First-principles data

r²SCAN+rVV10 predicts that Pnma CoB(210) on Pnma MoO3(100) has a smallest cross-interface atomic separation of 1.82 Å and an interface dipole potential of -1.24 eV.
DFT-r2SCAN predicts that Pt3Re on amorphous ZrO2 (remark: a learned potential made the glass) has a Φm of the separated electrode of 5.075 eV and an unrelaxed Wad of 1.802 J m⁻².
r²SCAN+rVV10 with HSE06 band edges gives RuSi(100) on top of ZnCO₃(101̄4) a VBO (RuSi relative to ZnCO₃) of 3.19 eV and a CBO (RuSi relative to ZnCO₃) of -1.95 eV.
r²SCAN+rVV10 gives AlB2-type YSi₂(101̄1)/Ti₂GaC(0001) an interfacial work of separation of 3.57 J m⁻², a smallest cross-interface atomic separation of 2.58 Å and a V_CPD of -0.74 eV.
r²SCAN+rVV10 gives cubic HfO₂(111)/cubic GeTe(100) an interfacial work of separation of 0.33 J m⁻², a smallest cross-interface atomic separation of 2.00 Å and an interface dipole potential of -0.30 eV.
r²SCAN with hybrid band edges gives amorphous SnSrO₃ in contact with GaN (remark: a learned potential made the glass; this method failed a lab check: barrier for electrons) a CBO (SnSrO₃ relative to GaN) of 0.093 eV.
r²SCAN+rVV10 gives TiAl(101) deposited on MoO₂(1̄01) (tugarinovite type) an interface spacing of 0.97 Å.
r²SCAN+rVV10 with HSE06 band edges gives TiO₂(101) (I4₁/amd) on top of SnWO₄(010) a VBO (TiO₂ relative to SnWO₄) of -2.98 eV and a CBO (TiO₂ relative to SnWO₄) of -1.17 eV.
r²SCAN+rVV10 with HSE06 band edges gives Cu₂GeTe₃(101)/Ge₄As₂Te₇(0001) (remark: this method failed a lab check: a barrier's change between two metals on one substrate) a hole Schottky barrier of -0.08 eV.
r²SCAN+rVV10 gives Pb(001) deposited on N-terminated TaN(112̄1) (ε-TaN structure) an interfacial work of separation of 1.13 J m⁻², a metal–substrate work of adhesion Wa (not exceeding 2σ_metal) of 0.93 J m⁻², a Young's contact angle of 0 degrees and an interface spacing of 2.03 Å.
DFT-r2SCAN gives amorphous HfO₂ with a largely disordered AgAl overlayer, with 7 interfacial O atoms per nm² (remark: a learned potential made the glass) a Φm of the separated electrode of 5.165 eV.
DFT-r2SCAN predicts that Ta₂Si on a β-Ga₂O₃(2̄01) substrate has an interfacial energy γ of -0.94 J m⁻².
r²SCAN+rVV10 predicts that SrTl(111)/cubic ZrO₂(111) has a smallest cross-interface atomic separation of 2.48 Å and an interface dipole potential of -0.16 eV.
DFT-r2SCAN predicts that CoAl on an AlAs(001) substrate has an interfacial energy γ of 1.31 J m⁻².
r²SCAN+rVV10 with HSE06 band edges predicts that LiZn(100)/PdSe₂(001) (remark: this method failed a lab check: a barrier's change between two metals on one substrate) has a hole Schottky barrier of 0.19 eV.
r²SCAN+rVV10 gives the 2D heterostructure GeSe/PtSe₂ an interfacial binding energy (Eb) of 20.10 meV/Å², an interlayer separation of 3.206 Å and an interface dipole energy of -0.146 eV.